Simulation summary

* triclinic Bi₃Ge₂O₁₀Sb (P1): hybrid DFT (HSE06) (remark: doubtful: it includes the strain energy of another functional's geometry) formation energy referenced to the Cmc21 phases of Bi₂GeO₅ and Sb₂GeO₅ 2.962 meV atom⁻¹